First-principles data

Cr₄FeCuSe₄S₄ in F-43m, No. 216; r²SCAN; heat of formation -0.81 eV atom⁻¹
Bi₂PtLi in P-3m1, No. 164; r²SCAN; heat of formation -0.42 eV atom⁻¹
PaSc₃Na₄Te₈ in R-3m, No. 166; r²SCAN+rVV10; heat of formation -1.31 eV atom⁻¹
RuCrV₆ in Pm-3, No. 200; r²SCAN; heat of formation -0.11 eV atom⁻¹